DFT results

Q: What does HISS give for a near-interface Si dangling bond with two C and one N back-bonds at nitrided SiO₂ on 4H-SiC(112̄0) (0.6 Å into the 4H-SiC from interface 2, total charge -1, reaction: Si-H → bare Si + H in a nearby bond) (remark: one path at one site in one model; the bonds that change differ from those named; the same calculation in HSE06 missed its lab check)?
A: The energy of the transition state relative to the neutral passivated site alone and an electron at the conduction edge of 4H-SiC is 3.20 eV and the energy of the final state relative to the neutral passivated site alone and an electron at the conduction edge of 4H-SiC is 2.87 eV.

Q: What does PBEsol ΔSCF on r²SCAN+rVV10 geometries give for a C atom (in C6H15NSi; bonded to 3 H and C; one of 3 alike) of reacted SiH3(NiPr2) (split into C6H16NSi (on W) and H (on W)) on pristine W(110) (coverage 0.88 per nm²) (remark: not checked against measurements; other products may be lower; the hole is probably overscreened in this small cell; a charge-transfer final state, so the main line may lie higher)?
A: The binding-energy shift ΔEB of the C 1s level from that of C bound to 3 H and one C in gaseous SiH₃(NiPr₂) after addition of the adsorbate-free surface's work function φ is -0.28 eV.

Task: estimate the DFT-LDA result for wurtzite AlN with Zn on 8.33% of the cation sites and Hf on 8.33% of the cation sites ((0001) film at +1% biaxial strain, one quasi-random Al40Zn4Hf4N48 cell) (remark: the same calculation in r2SCAN+rVV10 missed its lab check).
Answer: in-plane optical dielectric constant (perpendicular to c) 4.96 and high-frequency relative permittivity ε∞ along c 5.27

Task: estimate the HSE06 + Boltzmann transport with a constant relaxation time result for Ba4Bi3 in I-43d (r2SCAN structure) (remark: the same calculation in r2SCAN missed its lab check on Hall coefficients for a constant mean free path; without dispersion, so weakly bound layers or chains may lie too far apart).
Answer: ordinary Hall coefficient R0 in the weak-field limit at 295 K (negative for electron-like carriers) 48.9 ×10⁻¹⁰ m³/C

Q: What does r²SCAN+rVV10 give for OH adsorbed on hydroxylated hexagonal La2O3(0001), with 10.0 OH per nm² (coverage 0.83 per nm², intact) (remark: not checked against measurements; one of several forms of this termination; the surface is metastable, as it has a lower form)?
A: The adsorption energy E_ads (negative = exothermic) is -1.91 eV.

Q: What does HSE06 on r²SCAN geometries give for an O atom (bonded to 1 Ga and 2 Zn; 3.30 Å from the defect) at interstitial H (charge -1; as a hydroxyl; nearest metals Ga at 2.6 Å, Zn at 2.6 Å, Zn at 2.7 Å, In at 3.0 Å and Ga at 3.2 Å) in non-crystalline InGaZnO₄ (remark: such values missed their lab check; a learned potential made the glass; it may ionize in a larger cell; metals trap two of the electrons, and in HSE06 such forms are almost never as stable as charge +1; includes a lasting rearrangement of the glass)?
A: The C_Q (e²qQ/h) of ¹⁷O is -4.20 MHz.

Q: What does ωB97M-V//ωB97X-D3(BJ) give for the gas-phase ion-pair formation e⁻ + ZnMe(CF3) → Zn(CF3)⁻ + CH3⁺ + e⁻ (remark: not checked against measurements)?
A: The reaction threshold energy from thermochemistry at 0 K is 11.14 eV.

Task: estimate the r²SCAN ΔSCF on r²SCAN+rVV10 geometries result for an F atom (in F3Si; bonded to Si; one of 3 alike) of reacted SiF4 (split into F3Si (on O) and F (on Si)) on dehydrated a-SiO₂ surface carrying free OH groups (1.4 per nm²) alongside strained, exposed Si atoms (coverage 0.69 per nm²) (remark: not checked against measurements; one small patch, and a learned potential made the glass; the surface is metastable, as it has a lower form; other products may be lower).
Answer: F 1s binding energy minus that of F bonded to Si in gaseous SiF₄ -1.28 eV, initial-state component of the F 1s binding energy shift with respect to F bound to Si in gaseous SiF₄ 0.03 eV and screening term in ΔEB(F 1s) relative to Si-bound F in SiF₄(g) -1.31 eV

Q: What does r²SCAN+rVV10 on rev-vdW-DF2 geometries give for an ordered monolayer of the thiol C18H38S (R-SH → RS* + H*, R = octadecyl, H* on a surface anion) on bare rutile SnO2(110) (2.33 molecules per nm², 1 per cell) (remark: not checked against measurements; sensitive to the slab's thickness)?
A: The average reaction energy per adsorbate (uncoated surface and gas as reference, negative = favourable) is -3.67 eV.

Q: What does r²SCAN+rVV10//rev-vdW-DF2 give for H atom transfer from adsorbed SiHN(CH₃)₂ to the Si-terminated (112) surface of tetragonal WSi₂, leaving SiN(CH₃)₂* (remark: the same calculation in rev-vdW-DF2 missed its lab check; the surface itself rearranges; the barrier may be too low, as DFT didn't follow the whole path)?
A: The intrinsic activation energy of the surface step, from the adsorbed reactant is 1.03 eV.

Q: What does rev-vdW-DF2 give for Ge substituting for one Si atom at a depth of 4.2 Å in Si-terminated RhSi(011) (MnP structure) (axes b < a < c) (remark: this method missed its lab check on pure metals)?
A: The substitution energy E_sub (Ge on the Si site, elemental solid reference states) is 0.63 eV.

Q: What does r2SCAN meta-GGA give for an O vacancy near the interface of amorphous HfO2 on amorphous InGaZnO4 (1.9 Å into the amorphous HfO2 from interface 1, total charge +2, reaction: H in the O vacancy + H on a nearby anion → the vacancy + H2) (remark: one path at one site in one model; not checked against measurements)?
A: The back-reaction barrier, Eb,rev is 0.44 eV.

Task: estimate the r2SCAN meta-GGA result for S on O's site next to Si on Hf's site in monoclinic HfO2 in P21/c (charge 0, at a 4-fold site of O, C1 symmetry, local vibrational mode: the only one, mainly a stretch of O-Si) (remark: its lab check passed, but had no case like this; may lie within the host's longitudinal optical band).
Answer: harmonic frequency 851 cm⁻¹ and harmonic vibrational frequency with silicon-30 substituted for the defect's silicon-28 atom 845 cm⁻¹

Task: estimate the r²SCAN+rVV10 result for the reaction Al-O + H2S → Al-SH + H-O of one molecule with one Al-O bond in glassy Al₂O₃ (at one 1.82 Å bond picked as typical, with the attacked Al bonded to 5 O, and the leaving O to 3 Al at angles of 118° and 132° to the bond) (remark: a learned potential made the glass; other bonds change too; includes a lasting rearrangement of the glass).
Answer: zero-point shift in the energy of the molecular precursor state at the bond (free gas and empty glass as reference) 0.19 eV

Task: estimate the PBEsol on r²SCAN geometries result for an excess Be atom in non-crystalline Al₂O₃ (Fermi level at mid-gap) (remark: not checked against measurements; a learned potential made the glass).
Answer: ground-state charge state 2 e

Task: estimate the detailed balance with unit sticking on optB88-vdW//rev-vdW-DF2 result for c-CH(CH₃)CH₂CH₂CH₂CH₂/Ru(0001) (remark: the same calculation in rev-vdW-DF2 missed its lab check on binding energies).
Answer: log10 k_des(200 °C) in s⁻¹ 7.6, log10 k_des(300 °C) in s⁻¹ 9.2 and log10 k_des(400 °C) in s⁻¹ 10.3